Crystal, System, Functional, Remark, Result
In2O3 (amorphous), "O atom (of a hydroxyl; neighbours In at 2.35 Å (which has 7 O), In at 2.43 Å (5 O), In at 2.46 Å (5 O); H at 0.969 Å; 0.97 Å from the defect) at interstitial H (charge -1; as a hydroxyl; nearest metals In at 2.6 Å, In at 2.7 Å, In at 2.8 Å, In at 2.8 Å and In at 2.9 Å)", HSE06 on r2SCAN geometries, "such values missed their lab check; a learned potential made the glass; metals trap two of the electrons, and in HSE06 such forms are almost never as stable as charge +1; includes a lasting rearrangement of the glass", C_Q (e²qQ/h) of ¹⁷O -6.70 MHz; quadrupolar asymmetry parameter η_Q 0.28
amorphous In-Ga oxide (In:Ga = 1:2), "O atom (bonded to 3 Ga; 2.95 Å from the defect) at interstitial H (charge -1; as a hydroxyl; nearest metals Ga at 2.3 Å, Ga at 2.5 Å, Ga at 2.5 Å, Ga at 2.6 Å and In at 3.0 Å)", LAK on r2SCAN geometries, "such values missed their lab check; a learned potential made the glass; metals trap two of the electrons, and in HSE06 such forms are almost never as stable as charge +1; includes a lasting rearrangement of the glass", C_Q (e²qQ/h) of ¹⁷O 3.32 MHz
amorphous oxide of Ga and Zn in the atomic ratio 2:1, "O atom (bonded to 2 Ga and 1 Zn at 1.85 to 1.98 Å) (the higher in coupling of 2 such), defect-free quenched configuration #3", HSE06 on r2SCAN geometries, such values missed their lab check; a learned potential made the glass, C_Q (e²qQ/h) of ¹⁷O 5.86 MHz
amorphous phase of In-Ga-Zn-O with 2:1:3 cation stoichiometry, "O atom (bonded to 1 In, 1 Ga and 2 Zn; 2.76 Å from the defect) at an O vacancy holding one H (charge -1; as H on metal; the missing O was bonded to 2 In, 1 Ga and 1 Zn; nearest metals In at 2.0 Å, In at 2.2 Å, Zn at 2.5 Å, Ga at 3.0 Å and Zn at 3.1 Å)", r²SCAN, "such values missed their lab check; a learned potential made the glass; metals trap two of the electrons, and in HSE06 such forms are almost never as stable as charge +1; the sign means little, as η is near 1", C_Q (e²qQ/h) of ¹⁷O 2.10 MHz; quadrupolar asymmetry parameter η_Q 0.99
amorphous InGaZnO4, "O atom (bonded to 2 In and 2 Ga; 2.86 Å from the defect) (the higher in coupling of 2 such) at an O vacancy with one H 3.5 Å away (charge -1; as H on metal; the missing O was bonded to 3 In and 1 Zn; the metals nearest to the vacant site are Zn at 1.5 Å, Zn at 1.7 Å, Zn at 1.8 Å, Zn at 2.4 Å and Zn at 3.2 Å)", HSE06 on r2SCAN geometries, "such values missed their lab check; a learned potential made the glass; metals trap two of the electrons, and in HSE06 such forms are almost never as stable as charge +1; includes a lasting rearrangement of the glass", C_Q (e²qQ/h) of ¹⁷O 2.40 MHz
amorphous In-Ga-Zn oxide (In:Ga:Zn = 2:3:1), "O atom (bonded to 1 In and 3 Ga; 3.00 Å from the defect) at an O vacancy holding one H (charge -1; as H on metal; the missing O was bonded to 1 In, 1 Ga and 2 Zn; nearest metals Zn at 1.8 Å, Zn at 1.9 Å, Ga at 2.1 Å, In at 2.4 Å and In at 3.4 Å)", LAK on r2SCAN geometries, "such values missed their lab check; a learned potential made the glass; metals trap two of the electrons, and in HSE06 such forms are almost never as stable as charge +1", C_Q (e²qQ/h) of ¹⁷O 2.86 MHz
amorphous phase of In-Ga-Zn-O with 5:1:6 cation stoichiometry, "O atom (bonded to 3 In and 1 Ga; 3.88 Å from the defect) at interstitial H (charge -1; as H on metal; nearest metals Zn at 1.6 Å, In at 2.0 Å, Zn at 2.4 Å, Zn at 2.6 Å and Zn at 3.2 Å)", HSE06 on r2SCAN geometries, such values missed their lab check; a learned potential made the glass; usually not the lowest form at this charge; includes a lasting rearrangement of the glass, C_Q (e²qQ/h) of ¹⁷O 2.06 MHz
amorphous oxide of In and Zn in the atomic ratio 2:1, "O atom (bonded to 2 In and 1 Zn; to 2 In and 2 Zn without the defect; 3.06 Å from the defect) at an O vacancy holding one H (charge +1; as H on metal; the missing O was bonded to 3 In and 1 Zn; nearest metals In at 1.9 Å, In at 2.3 Å, In at 2.3 Å, Zn at 2.7 Å and In at 3.3 Å)", r²SCAN, such values missed their lab check; a learned potential made the glass, C_Q (e²qQ/h) of ¹⁷O 5.36 MHz; quadrupolar asymmetry parameter η_Q 0.86
amorphous oxide of Ga and Zn in the atomic ratio 1:1, "O atom (neighbours Ga at 1.82 Å (which has 4 O), Ga at 1.86 Å (4 O), Zn at 1.93 Å (3 O); 2.8 Å from the defect) at an O vacancy holding one H (charge +1; as H on metal; the missing O was bonded to 2 Ga and 1 Zn; nearest metals Ga at 1.8 Å, Zn at 2.0 Å, Ga at 3.1 Å, Ga at 3.5 Å and Zn at 3.6 Å)", r²SCAN, such values missed their lab check; a learned potential made the glass, C_Q (e²qQ/h) of ¹⁷O 5.45 MHz; quadrupolar asymmetry parameter η_Q 0.24
amorphous In-Ga-Zn oxide (In:Ga:Zn = 1:2:1), "O atom (bonded to 1 In, 1 Ga and 1 Zn; 2.57 Å from the defect) at interstitial H (charge +1; as a hydroxyl; nearest metals Ga at 2.3 Å, Ga at 2.4 Å, In at 2.8 Å, Ga at 2.9 Å and In at 3.0 Å)", LAK on r2SCAN geometries, such values missed their lab check; a learned potential made the glass; includes a lasting rearrangement of the glass, C_Q (e²qQ/h) of ¹⁷O 3.76 MHz
amorphous In-Ga oxide (In:Ga = 1:1), "O atom (bonded to 1 In and 2 Ga; 2.17 Å from the defect) at an O vacancy (charge +2; the missing O was bonded to 1 In and 3 Ga; nearest metals Ga at 2.2 Å, Ga at 2.3 Å, Ga at 2.3 Å, In at 2.7 Å and Ga at 3.0 Å)", r²SCAN, such values missed their lab check; a learned potential made the glass, C_Q (e²qQ/h) of ¹⁷O 5.24 MHz; quadrupolar asymmetry parameter η_Q 0.45
amorphous phase of In-Ga-Zn-O with 4:1:1 cation stoichiometry, "O atom (bonded to 4 In; to 3 In without the defect; 3.45 Å from the defect) at an O vacancy holding one H (charge -1; as H on metal; the missing O was bonded to 3 In; nearest metals In at 1.4 Å, In at 2.2 Å, In at 2.6 Å, In at 3.6 Å and Ga at 3.8 Å)", HSE06 on r2SCAN geometries, "such values missed their lab check; a learned potential made the glass; metals trap two of the electrons, and in HSE06 such forms are almost never as stable as charge +1; includes a lasting rearrangement of the glass", C_Q (e²qQ/h) of ¹⁷O 3.17 MHz
amorphous phase of In-Ga-Zn-O with 1:1:2 cation stoichiometry, "O atom (bonded to 1 In, 1 Ga and 1 Zn at 1.83 to 2.11 Å), defect-free quenched configuration #8", HSE06 on r2SCAN geometries, such values missed their lab check; a learned potential made the glass, C_Q (e²qQ/h) of ¹⁷O -4.89 MHz
amorphous oxide of In and Zn in the atomic ratio 1:2, "O atom (bonded to 5 Zn; 2.77 Å from the defect) at an O vacancy holding one H (charge +1; as H on metal; the missing O was bonded to 4 Zn; nearest metals Zn at 1.8 Å, Zn at 1.8 Å, Zn at 2.0 Å, Zn at 2.4 Å and Zn at 3.1 Å)", LAK on r2SCAN geometries, such values missed their lab check; a learned potential made the glass, C_Q (e²qQ/h) of ¹⁷O -1.48 MHz
amorphous oxide of In and Zn in the atomic ratio 5:1, "O atom (bonded to 4 In; 3.42 Å from the defect) at interstitial H (charge -1; as H on metal; nearest metals In at 1.8 Å, In at 2.1 Å, In at 2.8 Å, In at 3.1 Å and In at 3.2 Å)", HSE06 on r2SCAN geometries, such values missed their lab check; a learned potential made the glass; usually not the lowest form at this charge, C_Q (e²qQ/h) of ¹⁷O 1.51 MHz
amorphous phase of In-Ga-Zn-O with 5:1:3 cation stoichiometry, "O atom (bonded to 2 In and 1 Ga; 2.55 Å from the defect) at an O vacancy (charge +2; the missing O was bonded to 1 In, 1 Ga and 1 Zn; nearest metals Ga at 1.8 Å, Zn at 2.1 Å, In at 2.4 Å, Zn at 3.3 Å and In at 3.4 Å)", HSE06 on r2SCAN geometries, such values missed their lab check; a learned potential made the glass, C_Q (e²qQ/h) of ¹⁷O 5.72 MHz
amorphous phase of In-Ga-Zn-O with 3:1:1 cation stoichiometry, "O atom (bonded to 2 In and 1 Zn at 1.92 to 2.22 Å), defect-free quenched configuration #5", HSE06 on r2SCAN geometries, such values missed their lab check; a learned potential made the glass, C_Q (e²qQ/h) of ¹⁷O 5.73 MHz
amorphous oxide of In and Ga in the atomic ratio 2:1, "O atom (bonded to 3 In and 1 Ga; to 2 In and 1 Ga without the defect; 2.53 Å from the defect) at interstitial H (charge -1; as H on metal; nearest metals Ga at 1.7 Å, In at 1.9 Å, In at 2.9 Å, In at 3.2 Å and Ga at 3.6 Å)", LAK on r2SCAN geometries, such values missed their lab check; a learned potential made the glass; usually not the lowest form at this charge, C_Q (e²qQ/h) of ¹⁷O 3.16 MHz
Ga2O3 (amorphous), "O atom (neighbours Ga at 1.87 Å (which has 4 O), Ga at 1.90 Å (5 O), Ga at 1.96 Å (4 O); 2.37 Å from the defect) at interstitial H (charge -1; as H on metal; nearest metals Ga at 1.7 Å, Ga at 1.9 Å, Ga at 2.8 Å, Ga at 3.2 Å and Ga at 3.3 Å)", HSE06 on r2SCAN geometries, such values missed their lab check; a learned potential made the glass; usually not the lowest form at this charge, C_Q (e²qQ/h) of ¹⁷O 4.44 MHz; quadrupolar asymmetry parameter η_Q 0.47
amorphous oxide of In and Ga in the atomic ratio 3:1, "O atom (neighbours In at 2.09 Å (which has 5 O), In at 2.11 Å (6 O), In at 2.27 Å (6 O), In at 2.40 Å (6 O); 2.71 Å from the defect) at interstitial H (charge -1; as H on metal; nearest metals Ga at 1.6 Å, In at 2.4 Å, In at 3.1 Å, In at 3.3 Å and Ga at 3.6 Å)", LAK on r2SCAN geometries, such values missed their lab check; a learned potential made the glass; usually not the lowest form at this charge; includes a lasting rearrangement of the glass, C_Q (e²qQ/h) of ¹⁷O -1.91 MHz; quadrupolar asymmetry parameter η_Q 0.68
amorphous phase of In-Ga-Zn-O with 10:1:1 cation stoichiometry, "O atom (bonded to 4 In; 3.68 Å from the defect) at an O vacancy (charge 0; the missing O was bonded to 4 In; nearest metals In at 1.8 Å, In at 2.0 Å, In at 2.4 Å, In at 2.7 Å and In at 3.9 Å)", LAK on r2SCAN geometries, such values missed their lab check; a learned potential made the glass, C_Q (e²qQ/h) of ¹⁷O 1.46 MHz
amorphous phase of In-Ga-Zn-O with 1:4:1 cation stoichiometry, "O atom (bonded to 1 In and 2 Ga at 1.81 to 2.04 Å), defect-free quenched configuration #5", r²SCAN, such values missed their lab check; a learned potential made the glass, C_Q (e²qQ/h) of ¹⁷O 4.33 MHz; quadrupolar asymmetry parameter η_Q 0.30
amorphous Ga-Zn oxide (Ga:Zn = 5:1), "O atom (bonded to 3 Ga; 3.72 Å from the defect) at an O vacancy holding one H (charge +1; as H on metal; the missing O was bonded to 3 Ga and 1 Zn; nearest metals Ga at 1.7 Å, Ga at 2.1 Å, Ga at 2.3 Å, Zn at 2.8 Å and Ga at 3.5 Å)", LAK on r2SCAN geometries, "such values missed their lab check; a learned potential made the glass; the sign means little, as η is near 1", C_Q (e²qQ/h) of ¹⁷O -4.37 MHz
amorphous phase of In-Ga-Zn-O with 1:1:4 cation stoichiometry, "O atom (bonded to 4 Zn; 3.43 Å from the defect) at an O vacancy (charge +2; the missing O was bonded to 4 Zn; nearest metals Zn at 1.9 Å, Zn at 2.0 Å, Zn at 2.2 Å, Zn at 2.5 Å and Zn at 3.4 Å)", LAK on r2SCAN geometries, "such values missed their lab check; a learned potential made the glass; includes a lasting rearrangement of the glass; the sign means little, as η is near 1", C_Q (e²qQ/h) of ¹⁷O -2.11 MHz
amorphous oxide of In and Ga in the atomic ratio 1:5, "O atom (bonded to 1 In and 2 Ga; 3.13 Å from the defect) at an O vacancy holding two H (charge 0; as two H on metals; the missing O was bonded to 1 In and 2 Ga; nearest metals Ga at 1.6 Å, Ga at 2.1 Å, In at 2.4 Å, Ga at 3.2 Å and Ga at 3.6 Å)", LAK on r2SCAN geometries, such values missed their lab check; a learned potential made the glass, C_Q (e²qQ/h) of ¹⁷O 4.12 MHz
amorphous phase of In-Ga-Zn-O with 2:1:2 cation stoichiometry, "O atom (bonded to 2 In and 1 Zn; 3.12 Å from the defect) at an O vacancy with one H 3.5 Å away (charge -1; as H on metal; the missing O was bonded to 1 In, 1 Ga and 1 Zn; the metals nearest to the vacant site are Zn at 1.7 Å, In at 1.9 Å, In at 2.4 Å, Zn at 3.3 Å and In at 3.4 Å)", HSE06 on r2SCAN geometries, "such values missed their lab check; a learned potential made the glass; it may ionize in a larger cell; metals trap two of the electrons, and in HSE06 such forms are almost never as stable as charge +1", C_Q (e²qQ/h) of ¹⁷O 3.13 MHz
amorphous phase of In-Ga-Zn-O with 3:2:1 cation stoichiometry, "O atom (neighbours Ga at 1.88 Å (which has 4 O), Ga at 2.01 Å (5 O), In at 2.13 Å (5 O), In at 2.45 Å (5 O); 3.39 Å from the defect) at an O vacancy (charge 0; the missing O was bonded to 1 In, 1 Ga and 2 Zn; nearest metals In at 1.7 Å, Zn at 1.9 Å, Zn at 2.2 Å, Ga at 2.6 Å and In at 3.6 Å)", LAK on r2SCAN geometries, "such values missed their lab check; a learned potential made the glass; includes a lasting rearrangement of the glass; the sign means little, as η is near 1", C_Q (e²qQ/h) of ¹⁷O 2.68 MHz; quadrupolar asymmetry parameter η_Q 0.87
amorphous oxide of Ga and Zn in the atomic ratio 1:5, "O atom (bonded to 1 Ga and 2 Zn; 3.19 Å from the defect) at an O vacancy (charge 0; the missing O was bonded to 1 Ga and 3 Zn; nearest metals Zn at 1.6 Å, Ga at 1.6 Å, Zn at 2.4 Å, Zn at 2.4 Å and Ga at 3.2 Å)", HSE06 on r2SCAN geometries, such values missed their lab check; a learned potential made the glass, C_Q (e²qQ/h) of ¹⁷O 4.27 MHz
amorphous In-Ga-Zn oxide (In:Ga:Zn = 1:3:6), "O atom (bonded to 4 Zn; 3.52 Å from the defect) at an O vacancy holding one H (charge -1; as H on metal; the missing O was bonded to 3 In and 1 Zn; nearest metals In at 2.1 Å, Zn at 2.3 Å, In at 2.4 Å, In at 2.4 Å and In at 3.1 Å)", HSE06 on r2SCAN geometries, "such values missed their lab check; a learned potential made the glass; it may ionize in a larger cell; metals trap two of the electrons, and in HSE06 such forms are almost never as stable as charge +1; the sign means little, as η is near 1", C_Q (e²qQ/h) of ¹⁷O 2.09 MHz
amorphous In-Ga-Zn oxide (In:Ga:Zn = 2:1:1), "O atom (bonded to 2 In and 1 Ga; 3.79 Å from the defect) at an O vacancy with one H 3.1 Å away (charge -1; as H on metal; the missing O was bonded to 1 Ga and 2 Zn; the metals nearest to the vacant site are Zn at 1.6 Å, Ga at 1.6 Å, Zn at 2.2 Å, Zn at 2.6 Å and In at 3.3 Å)", HSE06 on r2SCAN geometries, "such values missed their lab check; a learned potential made the glass; the structure isn't a minimum in HSE06; it may ionize in a larger cell; metals trap two of the electrons, and in HSE06 such forms are almost never as stable as charge +1", C_Q (e²qQ/h) of ¹⁷O 5.24 MHz